| Formula | System | Functional | Remark | Result |
|---|---|---|---|---|
| interstitial fluorine in amorphous indium gallium zinc oxide (In:Ga:Zn = 1:3:6) | at a site where it rests at charge -1 as a fluoride ion, with F bonded to Ga at 1.99 Å, Zn at 2.00 Å, Fermi level at the conduction band minimum, against ½F2 | r2SCAN | a learned potential made the glass; not checked against measurements; one site in one model | formation energy of the defect in the -1 charge state -3.33 eV |
| amorphous gallium-zinc oxide (1:1 Ga:Zn) | O atom (bonded to 1 Ga and 2 Zn at 1.83 to 1.97 Å) (the lower in coupling of 2 such), defect-free, quenched sample 1 | HSE06 on r²SCAN geometries | such values missed their lab check; a learned potential made the glass | ¹⁷O NMR quadrupolar coupling parameter C_Q 3.83 MHz |
| Ge at the Σ5 (310)[001] symmetric tilt grain boundary in fcc Cu | one solute atom per 0.81 nm² | r2SCAN | not checked against measurements | surface segregation energy from a substitutional site in bulk Cu, solute left at its as-cleaved site (negative if bound) -0.95 eV |
| gaseous Rh(thd) | name: (2,2,6,6-tetramethyl-3,5-heptanedionato)rhodium | ωB97M-V//ωB97X-D3(BJ) | a ground state's spin is unsure; spin-contaminated | multiplicity of the electronic ground state 1 |